{"formula": "tBuCOOH adsorbed on bare TiN(100)", "case": "0.86 intact molecules per nm²", "xc": "rev-vdW-DF2", "remark": "at best metastable, as a reacted form is lower in r2SCAN+rVV10", "shortest interfacial O-Ti bond, adsorbate O to substrate Ti [Å]": 2.00}